DFT-r2SCAN gives CaAg2GeS4 in #111 (temperature: 600, carriers: electrons, doping: 19) a mobility of electrons at 600 K by AMSET along the second-best axis of 31 cm²/(V s), a share of polar phonons in the pure crystal's scattering of electrons at 600 K of 87 %, a rate at which polar phonons scatter electrons in the pure crystal at 600 K of 125.3 per ps, a mobility with 10¹⁹ electrons per cm³ at 600 K by AMSET of 26 cm²/(V s), a conductivity with 10¹⁹ electrons per cm³ at 600 K by AMSET of 42 S/cm and a peak power factor with electrons at 600 K by AMSET along the best axis of 6.5 μW/(cm K²). DFT-r2SCAN gives MgCdSi2P4 in #82 (temperature: 600, carriers: electrons, doping: 19) a mobility of electrons at 600 K by AMSET along the second-best axis of 98 cm²/(V s), a share of polar phonons in the pure crystal's scattering of electrons at 600 K of 93 %, a rate at which polar phonons scatter electrons in the pure crystal at 600 K of 45.3 per ps, a mobility with 10¹⁹ electrons per cm³ at 600 K by AMSET of 61 cm²/(V s), a conductivity with 10¹⁹ electrons per cm³ at 600 K by AMSET of 97 S/cm and a peak power factor with electrons at 600 K by AMSET along the best axis of 31.5 μW/(cm K²). DFT-r2SCAN predicts that sulvanite-type copper vanadium telluride (temperature: 600, carriers: electrons, doping: 19) has a mobility of electrons at 600 K by AMSET along the second-best axis of 10 cm²/(V s), a share of polar phonons in the pure crystal's scattering of electrons at 600 K of 85 %, a rate at which polar phonons scatter electrons in the pure crystal at 600 K of 53.4 per ps, a mobility with 10¹⁹ electrons per cm³ at 600 K by AMSET of 7 cm²/(V s), a conductivity with 10¹⁹ electrons per cm³ at 600 K by AMSET of 11 S/cm and a peak power factor with electrons at 600 K by AMSET along the best axis of 38.7 μW/(cm K²). DFT-r2SCAN predicts that CaIn2P2 in #194 (temperature: 600, carriers: electrons, doping: 19) has a mobility of electrons at 600 K by AMSET along the second-best axis of 59 cm²/(V s), a share of polar phonons in the pure crystal's scattering of electrons at 600 K of 96 %, a rate at which polar phonons scatter electrons in the pure crystal at 600 K of 70.3 per ps, a mobility with 10¹⁹ electrons per cm³ at 600 K by AMSET of 55 cm²/(V s), a conductivity with 10¹⁹ electrons per cm³ at 600 K by AMSET of 88 S/cm and a peak power factor with electrons at 600 K by AMSET along the best axis of 47.2 μW/(cm K²). DFT-r2SCAN predicts that Al8SbAs7 in #216 (temperature: 600, carriers: electrons, doping: 19) has a mobility of electrons at 600 K by AMSET along the second-best axis of 155 cm²/(V s), a share of polar phonons in the pure crystal's scattering of electrons at 600 K of 97 %, a rate at which polar phonons scatter electrons in the pure crystal at 600 K of 33.3 per ps, a mobility with 10¹⁹ electrons per cm³ at 600 K by AMSET of 90 cm²/(V s), a conductivity with 10¹⁹ electrons per cm³ at 600 K by AMSET of 144 S/cm and a peak power factor with electrons at 600 K by AMSET along the best axis of 12.2 μW/(cm K²). DFT-r2SCAN gives SrLa2Se4 in #122 (temperature: 600, carriers: electrons, doping: 19) a mobility of electrons at 600 K by AMSET along the second-best axis of 3 cm²/(V s), a share of polar phonons in the pure crystal's scattering of electrons at 600 K of 99 %, a rate at which polar phonons scatter electrons in the pure crystal at 600 K of 343.1 per ps, a mobility with 10¹⁹ electrons per cm³ at 600 K by AMSET of 3 cm²/(V s), a conductivity with 10¹⁹ electrons per cm³ at 600 K by AMSET of 5 S/cm and a peak power factor with electrons at 600 K by AMSET along the best axis of 8.5 μW/(cm K²). DFT-r2SCAN predicts that AuGaTeS in #9 (temperature: 600, carriers: electrons, doping: 19) has a mobility of electrons at 600 K by AMSET along the second-best axis of 56 cm²/(V s), a share of polar phonons in the pure crystal's scattering of electrons at 600 K of 92 %, a rate at which polar phonons scatter electrons in the pure crystal at 600 K of 65.4 per ps, a mobility with 10¹⁹ electrons per cm³ at 600 K by AMSET of 40 cm²/(V s), a conductivity with 10¹⁹ electrons per cm³ at 600 K by AMSET of 64 S/cm and a peak power factor with electrons at 600 K by AMSET along the best axis of 29.5 μW/(cm K²). DFT-r2SCAN predicts that chalcopyrite LiGaTe2 in I-42d (temperature: 600, carriers: electrons, doping: 19) has a mobility of electrons at 600 K by AMSET along the second-best axis of 12 cm²/(V s), a share of polar phonons in the pure crystal's scattering of electrons at 600 K of 88 %, a rate at which polar phonons scatter electrons in the pure crystal at 600 K of 143.1 per ps, a mobility with 10¹⁹ electrons per cm³ at 600 K by AMSET of 8 cm²/(V s), a conductivity with 10¹⁹ electrons per cm³ at 600 K by AMSET of 13 S/cm and a peak power factor with electrons at 600 K by AMSET along the best axis of 14.7 μW/(cm K²). DFT-r2SCAN gives Tl2HfTe3 in #11 (temperature: 600, carriers: electrons, doping: 19) a mobility of electrons at 600 K by AMSET along the second-best axis of 3 cm²/(V s), a share of polar phonons in the pure crystal's scattering of electrons at 600 K of 97 %, a rate at which polar phonons scatter electrons in the pure crystal at 600 K of 244.2 per ps, a mobility with 10¹⁹ electrons per cm³ at 600 K by AMSET of 9 cm²/(V s), a conductivity with 10¹⁹ electrons per cm³ at 600 K by AMSET of 81 S/cm and a peak power factor with electrons at 600 K by AMSET along the best axis of 19.2 μW/(cm K²).